crystal & system & functional & remark & result \\
\hline
adsorbed NF$_{3}$ on rutile TiO$_{2}$(110) after chlorination to 2.6 terminal plus 2.6 bridging Cl per nm² & undissociated, 0.87 molecules/nm² & HSE06-D3//r²SCAN+rVV10 & not checked against measurements; depends on the slab's thickness & adsorption energy E$_{ads}$ (negative = exothermic) -0.30 eV \\
the first transition state in the aqueous cleavage of the Si-H bond of SiH(OH)2-H by F⁻ & 3 further explicit waters, etchant at 1 mol/L, associative path; at this point: Si-F forms & B3LYP-D4/C-PCM & - & distance between the central Si and the leaving H 1.472 Å; magnitude of the imaginary vibrational frequency 46 cm-1; r(Si–F, forming) 2.546 Å; angle between the incoming and leaving groups at the reaction center 73 degrees \\